First-principles data

- hexagonal intermetallic Sr2Mg12Pd7 (P-6): r2SCAN mean atomic volume 20.5 Å^3/atom
- Pr2Ge2O7 (P1): r2SCAN mean atomic volume 14.0 Å^3/atom
- RbTl2BrF2 (P21/m): r2SCAN+rVV10 mean atomic volume 26.7 Å^3/atom
- trigonal Tl3MgHg2F9 (thallium magnesium mercury fluoride) (P-3m1): r2SCAN mean atomic volume 16.5 Å^3/atom